Computed values

Formula, Symmetry, Method, Volume [Å³/atom]
Cs2KScI6, Fm-3m, CHGNet 0.3.0 (machine-learned potential), 50